[Stillinger-Weber (force field)] Cd2Zn2Hg2S3Se3 (space group Cm): average volume per atom = 24.6 Å^3/atom
[HSE06] indium tin selenide InSn3Se4 (space group P4/mmm): density of states within about 0.4 eV of the Fermi energy = 0.168 states/eV per atom
[vdW-DF] Ga2AlNAs2 (space group Cm) (remark: doubtful: it includes the strain energy of another functional's geometry): ΔE_f = -0.37 eV per atom
[HSE06+D3(BJ)] Nb8SeS3 (space group I4mm): density of states within about 0.4 eV of the Fermi energy = 0.401 states/eV per atom, ΔE_mix vs. P4/nmm Nb2Se and P4/nmm Nb2S = 6.400 meV/atom
[AM05] delta-WC, substitutional Nb impurity at the W site (Nb_W), 1 in every 18 substituted: density of states within about 0.4 eV of the Fermi energy = 0.214 states/eV per atom
[PBEsol] GaAlSb2 (space group Pca21): bulk modulus B = 52 GPa
[r²SCAN] Rh3BSn (space group I4/mcm), substitutional Ga impurity at the Sn site (Ga_Sn), 1 in every 6 substituted: unit-cell parameter a = 5.706 Å, lattice parameter c = 8.455 Å, average distance from the impurity site to the 8 nearest atoms = 2.690 Å, change in cell volume per atom = -1.131 %
[HSE06] lanthanum rhodium nickel phosphide LaRhNiP2 (space group Cmme), substitutional Co impurity at the Ni site (Co_Ni), 1 in every 6 substituted: density of states within about 0.4 eV of the Fermi energy = 0.279 states/eV per atom
[LDA] iron cobalt silicide FeCoSi, (010) slab, roughly 7 Å in thickness, outermost Co sites occupied by Hf: vacuum work function = 3.21 eV
[PBEsol] La5Rh2In (space group Fmmm), Pd substituting for Rh, 1 in 8: density of states within about 0.4 eV of the Fermi energy = 1.055 states/eV per atom
[r²SCAN] tantalum vanadium carbide Ta5VC3 (space group P3m1), neutral Ta vacancy defect (Va_Ta) (site 3 of 5), calculated in a cell of 36 atoms: mean outward NN displacement Δr around the defect = 0.051 Å, maximum displacement of a host atom from its unrelaxed position = 0.077 Å
[TASK] SbAsTe3 (space group Pnma), freestanding sheet, N = 2 layers: calculated bandgap = 0.97 eV